Computed values

compound	case	method	remark	out-of-plane electric field Ez inside the film (negative if antiparallel to P) [MV/cm]
a shorted capacitor of polar (Pca21) Hf0.5Zr0.5O2 (001) between Ti-ended TiN(111) electrodes	8 cation planes thick, ordered alloy, rock-salt TiN strained to fit the film, single domain, polarization counted from cubic fluorite, with Ge in place of all the outermost cations at its top interface, polarized away from the top interface	PBEsol on r2SCAN+rVV10 geometries	not checked against measurements; an interface reacted; the film became distorted at an interface	-9.8
short-circuited Pt(111)/wurtzite Al0.67Sc0.33N(0001)/Pt(111) capacitor	N = 8 cation planes, ordered alloy, minority cation in zigzag chains, fcc Pt strained to the film, abrupt monodomain model, Mo monolayer substituted for the interfacial electrode plane at the top, polarization directed toward the bottom interface	PBEsol on r2SCAN+rVV10 geometries	not checked against measurements; an electrode reconstructed	7.8
a shorted capacitor of wurtzite Al0.67Sc0.33N (0001) between Mo(110) electrodes	8 cation planes thick, ordered alloy with zigzag chains of the rarer cation, bcc Mo strained to fit the film, abrupt single-domain model, with Al in place of the metal of the electrode's first plane at its top interface, polarized away from the top interface	LDA on r2SCAN+rVV10 geometries	not checked against measurements; an electrode reconstructed	3.9
a shorted capacitor of polar (Pca21) Hf0.5Zr0.5O2 (111) between Ir(111) electrodes	6 cation planes thick, ordered alloy, fcc Ir strained to fit the film, abrupt single-domain model, polarization counted from cubic fluorite, with 1/2 H added for each outermost cation at its top interface, polarized away from the top interface	PBEsol on r2SCAN+rVV10 geometries	not checked against measurements	0.6